First-principles data

MnIrSi2 (C2/m, #12) was studied in HSE, where its volume equals 11.7 Å³ per atom.